Computed values

crystal  space group  functional  remark  mixing enthalpy with respect to F-43m MgCdIn4S8 and F-43m MgCdAl4S8 [meV per atom]
MgCdAlIn3S8  R3m  LAK  doubtful: it includes the strain energy of another functional's geometry  16.89